Calculated properties

According to revPBE, ZnSc2O4 (space group No. 227) (remark: doubtful: it includes the strain energy of another functional's geometry) has a formation enthalpy of -2.74 eV per atom.

At the PET-OMat-S (machine-learned potential) level, Os3Ga (space group No. 194) shows a formation enthalpy of 0.38 eV per atom.

According to PBEsol, WN (space group No. 186) has a formation enthalpy of -0.21 eV per atom. Experiment gives WN (δ, WC-type, P-6m2) a formation enthalpy of -24.5 kJ/mol (298 K).

At the SevenNet-0 (machine-learned potential) level, TiCoTe4 (space group No. 10) (remark: doubtful: it includes the strain energy of another functional's geometry) shows a formation enthalpy of -0.45 eV per atom.

According to PBEsol, ordered Ga2.5Al2.5C3N (space group No. 156) has a formation enthalpy of -0.05 eV per atom.

At the PET-OMAD-S (machine-learned potential) level, NbSiC2 (space group P3m1) (P3m1 order with 25% unlike pairs) shows a formation enthalpy of 0.04 eV per atom.

According to PBEsol, SrAl2TiO6 (space group No. 155) has a formation enthalpy of -2.93 eV per atom.

According to PBE, ZnSnSe2 (space group No. 6) has a formation enthalpy of -0.45 eV per atom.

At the rSCAN level, a two-dimensional (2D) nanosheet of SnTiS2Se2 (remark: doubtful: it includes the strain energy of another functional's geometry) shows a formation enthalpy of -0.86 eV per atom.

According to WC, CoAg2Al2 (space group No. 166) (FM ordering) (remark: doubtful: it includes the strain energy of another functional's geometry) has a formation enthalpy of -0.13 eV per atom.

According to PET-OMat-S (machine-learned potential), Cd2Ta3 (space group No. 127) has a formation enthalpy of 0.67 eV per atom.

At the PBE level, Er2MnC4 (space group No. 72) shows a formation enthalpy of -0.28 eV per atom.

At the LDA level, SiPN3 (space group Amm2) shows a formation enthalpy of -1.12 eV per atom.

At the rev-vdW-DF2 level, SnGe2C (space group No. 160) shows a formation enthalpy of 0.51 eV per atom.

According to PBE, CoZnOTe (space group No. 160) has a formation enthalpy of -0.49 eV per atom.

According to PBEsol, Mg4AsBr5 (space group No. 189) has a formation enthalpy of -1.27 eV per atom.

According to revPBE+D3(BJ), GaBP2 (space group No. 115) (remark: doubtful: it includes the strain energy of another functional's geometry) has a formation enthalpy of -0.20 eV per atom.

According to PET-MAD-S 1.6 (machine-learned potential), ordered CdSe0.25Te0.75 (space group No. 121) has a formation enthalpy of -0.62 eV per atom.

At the PBE level, ScTi6Sn6 (space group P6/mmm) shows a formation enthalpy of -0.40 eV per atom.

At the WC level, HgCd3S3Se (space group P3m1) shows a formation enthalpy of -0.54 eV per atom.

At the SevenNet-l3i5 (machine-learned potential) level, WSnSe4 (space group No. 187) (remark: doubtful: it includes the strain energy of another functional's geometry) shows a formation enthalpy of -0.26 eV per atom.

According to SevenNet-0 (machine-learned potential), CoPt3Al6 (space group No. 156) has a formation enthalpy of -0.87 eV per atom.

According to MACE-MPA-0+D3(BJ) (machine-learned potential), a two-dimensional (2D) nanosheet of Bi3SbS6 has a formation enthalpy of -0.40 eV per atom.

According to LDA, GeSi5C6 (space group No. 156) (remark: doubtful: it includes the strain energy of another functional's geometry) has a formation enthalpy of -0.17 eV per atom.

According to PBE, RuFeSi4 (space group No. 166) has a formation enthalpy of -0.28 eV per atom.

At the PBEsol level, ordered Ba0.5Sr0.5SnS3 (space group No. 187) shows a formation enthalpy of -1.00 eV per atom.

According to rev-vdW-DF2, W3MoSe8 (space group Pmm2) has a formation enthalpy of -0.58 eV per atom.

According to PBEsol+D3(BJ), chalcopyrite CuGaS2 (space group No. 122) has a formation enthalpy of -0.72 eV per atom.

At the PBE level, NaSrIn3P4 (space group No. 215) shows a formation enthalpy of -0.31 eV per atom.

According to PBEsol, AgCuAl (space group R3m) has a formation enthalpy of -0.05 eV per atom.

According to SCAN, TiO2-II (space group Pbcn) (remark: doubtful: it includes the strain energy of another functional's geometry) has a formation enthalpy of -3.39 eV per atom. As measured, TiO2 (phase not stated) has a formation enthalpy of -938.7 kJ/mol (298 K).

At the r²SCAN level, Ti3P-type Nb3Si (space group P42/n) shows a formation enthalpy of -0.48 eV per atom.